ZnTe, P(Zn) defect, q = +1
functional: r2SCAN
interatomic separation r(P-Te) for the 4 Te atoms closest to P: 2.73 Å
k_stretch(P–Te) for the 4 nearest Te atoms: 2.2 eV/Å²